Simulation summary

Iridium-193 Mössbauer spectra of Zn₄PdIr (C2/m, no. 12) was studied in r2SCAN, where its iridium quadrupole splitting Δ equals -3.55 mm/s, its main component V_zz of the EFG tensor at Ir equals -22.0 ×10²¹ V/m² and its asymmetry parameter of the electric field gradient at Ir equals 0.52.